First-principles data

Ca2 In1 Ir1 N1 (P4/mmm, tetragonal), substitutional Ge on the In site (Ge_In), on 1 of 6 sublattice sites
functional: r2SCAN
density of states within about 0.4 eV of the Fermi level: 0.459 states/eV per atom

SrInN (P4/nmm), (100) surface, 3.8 Å film
functional: r2SCAN
mean distance to the nearest neighbour: 2.153 Å
distance between the film's outermost nuclei: 2.173 Å
shortest distance between two atoms: 2.032 Å

Mn1 S5 Se1 Ti2 (Cm, monoclinic)
functional: r2SCAN+rVV10
largest spin moment on one atom: 3.092 μB
energy of mixing from Ti2MnSe6 and Ti2MnS6 in the C2/m structure: -7.299 meV/atom

VCr2Mn (I4/mmm), (100) surface, 10.0 Å film
functional: PBEsol
work function: 4.88 eV

NbMoCo4 (P-3m1), (10-10) surface, 12.1 Å film
functional: HSE06
calculated band gap: 0.00 eV

As1 S3 Sc4 (I4/mmm, tetragonal), neutral Sc-site vacancy (V_Sc) (next to 1 As and 5 S), 32-atom simulation cell, with respect to the elemental phases
functional: r2SCAN+rVV10
formation energy: 1.61 eV

Mn1 Si2 (I4/mmm, tetragonal), (001) face, d_slab = 3.7 Å
functional: PBEsol
work function: 4.79 eV

S2 Te1 Zn3 (P6₃mc, hexagonal), substitutional As on the Te site (As_Te), on 1 of 6 sublattice sites
functional: PBEsol
remark: doubtful
net spin moment of the cell: 0.218 μB
largest spin moment on one atom: 0.043 μB

Co1 Ge1 Sc2 Si1 (C2/m, monoclinic)
functional: HSE12s
density of states within about 0.4 eV of the Fermi level: 0.431 states/eV per atom

beta-HgS, substitutional Ti on the Hg site (Ti_Hg), on 1 of 27 sublattice sites
functional: optPBE-vdW
remark: doubtful: the moment doesn't fit the electron count, so bands are partly filled on this k-mesh
net spin moment of the cell: 0.666 μB
largest spin moment on one atom: 0.442 μB

Al1 As3 Ga5 N3 (P31m, trigonal), (101̄0) face, d_slab = 16.0 Å
functional: PBEsol
surface energy: -0.19 J/m2

C4 Mo1 Nb1 Ti2 (R3̄m, rhombohedral)
functional: r2SCAN
lattice constant a: 3.084 Å
lattice constant c: 30.40 Å
density: 6.615 g/cm³
mean distance to the nearest neighbour: 2.178 Å
shortest distance between two atoms: 2.169 Å

Ga2 Y1 Zn1 (P4/mmm, tetragonal), substitutional Lu on the Y site (Lu_Y), on 1 of 8 sublattice sites
functional: r2SCAN
lattice constant a: 4.222 Å
lattice constant c: 4.178 Å
mean distance from the doped site to its 12 nearest neighbours: 2.948 Å
change in volume per atom: -0.778 %

Ga2 Mg2 S5 (P3̄m1, trigonal)
functional: r2SCAN+D3(BJ)
electron effective mass: 0.24 m_e

LiMgBN2 (I-4m2), (100) surface, 7.6 Å film
functional: revTPSS
electron affinity: 2.03 eV

P1 Ru1 Y1 (P6̄2m, hexagonal), neutral P-site vacancy (V_P) (next to 3 Ru and 6 Y), 27-atom supercell
functional: PBEsol
density of states within about 0.4 eV of the Fermi level: 0.492 states/eV per atom